Task: estimate the DFT (PBEsol) result for MgZnO2 (P3m1) (+3% uniaxial strain along [0001]).
Answer: strain averaged over the two transverse directions -0.902 %

Task: estimate the DFT (PBEsol) result for ordered In0.5Ga0.5N (R3m) (uniaxial strain ∥ [0001]: +1.2%).
Answer: strain averaged over the two transverse directions -0.281 %

Q: What does DFT (PBEsol) give for wurtzite zinc(II) sulfide (uniaxial strain ∥ [0001]: -1%)?
A: The strain averaged over the two transverse directions is 0.251 %.

Task: estimate the DFT (PBEsol) result for CdZnSe2 (P-4m2) (-3% uniaxial strain along [001]) (remark: doubtful).
Answer: strain averaged over the two transverse directions 1.123 %